DFT results

- non-crystalline In-Zn oxide of metal composition In:Zn = 2:1, In atom (bonded to 4 O; to 5 O without the defect; 2.52 Å from the defect) at an O vacancy (charge +2; the missing O was bonded to 1 In and 3 Zn; nearest metals Zn at 1.9 Å, Zn at 2.3 Å, Zn at 2.4 Å, In at 2.5 Å and In at 3.3 Å): r²SCAN (remark: such values missed their lab check, which had only other elements; a learned potential made the glass) indium-115 quadrupolar coupling C_Q 94 MHz, electric field gradient asymmetry parameter 0.81
- non-crystalline In-Zn oxide of metal composition In:Zn = 5:1, In atom (bonded to 5 O; to 4 O without the defect; 3.11 Å from the defect) at an O vacancy (charge +2; the missing O was bonded to 3 In and 1 Zn; nearest metals Zn at 2.1 Å, In at 2.4 Å, In at 2.5 Å, In at 2.6 Å and In at 3.1 Å): r²SCAN (remark: such values missed their lab check, which had only other elements; a learned potential made the glass) indium-115 quadrupolar coupling C_Q 253 MHz, electric field gradient asymmetry parameter 0.63
- amorphous mixed oxide of indium, gallium and zinc in the atomic proportions 10:1:1, In atom (bonded to 5 O; 3.30 Å from the defect) at interstitial H (charge +1; as a hydroxyl; nearest metals In at 2.8 Å, In at 2.9 Å, In at 2.9 Å, In at 3.0 Å and In at 3.0 Å): r²SCAN (remark: such values missed their lab check, which had only other elements; a learned potential made the glass; includes a lasting rearrangement of the glass) indium-115 quadrupolar coupling C_Q 214 MHz, electric field gradient asymmetry parameter 0.51
- amorphous In2O3, In atom (bonded to 5 O; to 6 O without the defect; 3.42 Å from the defect) at an O vacancy (charge +2; the missing O was bonded to 3 In; nearest metals In at 2.2 Å, In at 2.3 Å, In at 2.4 Å, In at 3.1 Å and In at 3.2 Å): LAK on r2SCAN geometries (remark: such values missed their lab check, which had only other elements; a learned potential made the glass) indium-115 quadrupolar coupling C_Q 276 MHz